Computed values

| crystal | functional | remark | adsorption energy at the step's foot, from the free atom (negative if bound) [eV] |
|---|---|---|---|
| one Ir adatom at the A step of Ru(0001), the step with a square microfacet | r2SCAN+rVV10 | this method missed its lab check on metal adatoms; the slab's magnetism may be an artefact | -7.403 |
| isolated Co adatom at the B-type step (triangular microfacet) on Cu(111) | RPBE | the same calculation in r2SCAN+rVV10 missed its lab check on metal adatoms | -3.022 |
| a single Rh adatom at an A step (with a square microfacet), with Ti in every second site of its edge, of Rh(111) | RPBE | the same calculation in r2SCAN+rVV10 missed its lab check on metal adatoms; the added element's arrangement is assumed | -4.957 |
| single Mg atom adsorbed at a close-packed step of Mo(110) | DFT (PBEsol) | the same calculation in r2SCAN+rVV10 missed its lab check on metal adatoms | -2.776 |
| single Ru adatom at a B step (with a triangular microfacet) of fcc Co(111) | RPBE | the same calculation in r2SCAN+rVV10 missed its lab check on metal adatoms | -4.896 |
| Ir/Ir(111), single adatom at a B-type step with alternating Ir and Zn edge atoms | RPBE | the same calculation in r2SCAN+rVV10 missed its lab check on metal adatoms; the adatom is metastable, as it's lower once it enters or rearranges the surface; the added element's arrangement is assumed | -5.530 |
| single W adatom at a close-packed step on W(110) | RPBE | the same calculation in r2SCAN+rVV10 missed its lab check on metal adatoms | -6.944 |
| lone aluminum adatom at an A step on Al(111) whose edge has manganese in every second site | RPBE | the same calculation in r2SCAN+rVV10 missed its lab check on metal adatoms; the adatom is partly embedded, or the surface buckles under it; the added element's arrangement is assumed | -2.994 |